| Crystal | Symmetry | Case | Method | Remark | Result |
|---|---|---|---|---|---|
| MnInGe | I4mm | - | GGA-PBEsol | - | ΔEf 0.15 eV atom⁻¹ |
| P2-NaCoO2 | P63/mmc | +3% shear strain between [1-100] and [0001] | r²SCAN | doubtful | hole eff. mass (directional harmonic avg.) 3.938 m_0 |
| YPdAu₄ | Cmcm, orthorhombic | - | SevenNet-0 (machine-learned potential) | doubtful: it relaxed to a cell whose proportions differ from the given one's by over 8%; without LO-TO splitting | highest-frequency Γ mode without LO–TO splitting 151 cm⁻¹ |
| ordered In₀.₅Sc₀.₅BN₂ | I4̄2m, tetragonal | - | r²SCAN | - | arithmetic mean of the Voigt and Reuss shear moduli 60.91 GPa; Young's modulus (Voigt–Reuss–Hill average) 167.3 GPa; stiffness matrix element C11 291.1 GPa; stiffness matrix element C12 171.5 GPa; stiffness matrix element C13 152.4 GPa |
| GaAl₂P₃ | P3m1, trigonal | - | GGA-PBEsol | without LO-TO splitting | highest-frequency Γ mode without LO–TO splitting 441 cm⁻¹ |
| HfCd | P4/nmm | - | HSEsol | - | electronic density of states near the Fermi level (within about 0.2 eV) 0.364 states/eV per atom; avg. Fermi velocity vF 6.343 10⁵ m/s |
| PdCo2RhO6 | R3 | R3 order with 25% unlike pairs | CHGNet 0.3.0 (machine-learned potential) | - | E_rel (reference: R3 ordering, 100% unlike pairs) -7.847 meV per atom |
| Sc₄SeTe₂ | R3̄m, rhombohedral | - | mBEEF | doubtful: it includes the strain energy of another functional's geometry | ΔEf -1.10 eV atom⁻¹ |